DFT results

Cs5CuO2Te (P4/mmm), external pressure of 1 GPa | r2SCAN | unit cell dimension a: 5.873 angstrom | cell length c: 9.423 angstrom | volumetric mass density: 4.535 g cm⁻³ | average distance from each atom to its closest neighbor: 2.668 angstrom | minimum distance from Cs to its nearest neighbors: 2.931 angstrom | longest center-to-vertex distance in the Cs coordination polyhedron: 2.957 angstrom
AsOF (P-1), external pressure of 2 GPa | r²SCAN+D3(BJ) | unit cell dimension a: 4.044 angstrom | b-axis lattice constant: 4.553 angstrom | cell length c: 4.933 angstrom | volumetric mass density: 4.372 g cm⁻³ | average distance from each atom to its closest neighbor: 1.781 angstrom | minimum distance from F to its nearest neighbors: 1.776 angstrom
Pt3Au2 (P-3m1) | r2SCAN | unit cell dimension a: 2.794 angstrom | cell length c: 11.93 angstrom | volumetric mass density: 20.15 g cm⁻³ | average distance from each atom to its closest neighbor: 2.794 angstrom | minimum distance from Pt to its nearest neighbors: 2.794 angstrom | longest center-to-vertex distance in the Pt coordination polyhedron: 2.894 angstrom
AgZnVSO3 (P1) | PBEsol | unit cell dimension a: 4.985 angstrom | b-axis lattice constant: 5.258 angstrom | volumetric mass density: 4.393 g cm⁻³ | average distance from each atom to its closest neighbor: 1.906 angstrom
Y2CuGa (P4/mmm) | r2SCAN | unit cell dimension a: 3.499 angstrom | cell length c: 7.149 angstrom | volumetric mass density: 5.903 g cm⁻³ | average distance from each atom to its closest neighbor: 3.032 angstrom
Be3Hg2ZnS6 (P3m1) | r2SCAN | unit cell dimension a: 3.692 angstrom | cell length c: 19.02 angstrom | volumetric mass density: 5.073 g cm⁻³ | average distance from each atom to its closest neighbor: 2.215 angstrom | minimum distance from Hg to its nearest neighbors: 2.445 angstrom | longest center-to-vertex distance in the Hg coordination polyhedron: 2.524 angstrom
Cd5SSeTe3 (R3m) | HSE06 | unit cell dimension a: 4.484 angstrom | cell length c: 55.05 angstrom | volumetric mass density: 5.487 g cm⁻³ | average distance from each atom to its closest neighbor: 2.698 angstrom
NaBeP (P4/nmm) | r2SCAN | unit cell dimension a: 3.760 angstrom | cell length c: 6.667 angstrom | volumetric mass density: 2.219 g cm⁻³ | average distance from each atom to its closest neighbor: 2.465 angstrom | average distance between P and its 4 nearest neighbours: 2.261 angstrom
TaNbW2Mo8 (P-1), (100)-plane biaxial strain: +2.4% | r2SCAN | unit cell dimension a: 5.222 angstrom | b-axis lattice constant: 6.502 angstrom | cell length c: 7.097 angstrom | volumetric mass density: 11.86 g cm⁻³ | average distance from each atom to its closest neighbor: 2.722 angstrom | minimum distance from Ta to its nearest neighbors: 2.747 angstrom
Ba2LaNbO6 (R-3) | r2SCAN | unit cell dimension a: 6.159 angstrom | cell length c: 14.79 angstrom | volumetric mass density: 6.177 g cm⁻³ | average distance from each atom to its closest neighbor: 2.184 angstrom | minimum distance from Nb to its nearest neighbors: 2.005 angstrom | longest center-to-vertex distance in the Nb coordination polyhedron: 2.005 angstrom
AlBAs2 (P-4m2) | HSE06 | unit cell dimension a: 3.652 angstrom | cell length c: 10.77 angstrom | volumetric mass density: 4.340 g cm⁻³ | average distance from each atom to its closest neighbor: 2.241 angstrom
InGa5As6 (P31m), -1.5% [11-20] uniaxial strain | HSE06 | unit cell dimension a: 7.026 angstrom | cell length c: 6.691 angstrom | volumetric mass density: 5.354 g cm⁻³ | average distance from each atom to its closest neighbor: 2.460 angstrom | minimum distance from As to its nearest neighbors: 2.428 angstrom | longest center-to-vertex distance in the As coordination polyhedron: 2.629 angstrom